Computed values

With r2SCAN+SOC, we obtain for a neutral Sc-on-Bi antisite defect in Sc2Cu2Bi (space group P4/mbm) (30-atom cell) a density of states within about 0.4 eV of the Fermi level of 0.597 states/eV per atom.
Calculations on a neutral Al vacancy (site 2 of 5) in Y2CuAl7 (space group P4mm) (30-atom cell) with LDA yield a density of states within about 0.4 eV of the Fermi level of 0.340 states/eV per atom.
With HSE06, we obtain for a neutral Cu-on-Pt antisite defect (next to 4 Cu and 8 Pt) in ZrPt6Cu (space group P4/mmm) (32-atom cell) a density of states within about 0.4 eV of the Fermi level of 0.570 states/eV per atom.
Calculations on a neutral Al monovacancy (11-fold site) in Ir2CoAl4 (space group R-3m) (28-atom cell) with HSE06 yield a density of states within about 0.4 eV of the Fermi level of 0.387 states/eV per atom.
Calculations on ε-Fe5Al8 with OFR2 yield a density of states within about 0.4 eV of the Fermi level of 0.432 states/eV per atom, a spin polarisation near the Fermi level of -46.14 % and a largest spin moment on one atom of 1.932 μB.
Calculations on a substitutional Sn impurity at the Hf site (site 2 of 3) in Hf3Zr2Nb2N7 (space group R3m) (16.7% Sn) with PBEsol yield a density of states within about 0.4 eV of the Fermi level of 0.309 states/eV per atom.
With r2SCAN, we obtain for a neutral Pd monovacancy (site 5 of 5) in TiPd14Sn (space group P4/mmm) (32-atom cell) a density of states within about 0.4 eV of the Fermi level of 0.894 states/eV per atom.
Calculations on neutral interstitial B in Ag5Al3 (space group P-4m2) (32-atom cell) with HSE06 yield a density of states within about 0.4 eV of the Fermi level of 0.235 states/eV per atom.
Calculations on Li3Ag3Au5 (space group Cm) with PBEsol yield a density of states within about 0.4 eV of the Fermi level of 0.258 states/eV per atom and an energy of mixing from Li3Au8 and Li3Ag8 in the C2/m structure of -31.80 meV/atom.
With rMS-RPBEl, we obtain for SrAgAl6 (space group P4/mmm) a density of states within about 0.4 eV of the Fermi level of 0.276 states/eV per atom.
Calculations on La2Ru3Ni (space group R-3m) with r2SCAN+SOC yield a density of states within about 0.4 eV of the Fermi level of 0.855 states/eV per atom.
Calculations on MoRuCoSi3 (space group R3m) with r2SCAN yield a density of states within about 0.4 eV of the Fermi level of 0.335 states/eV per atom.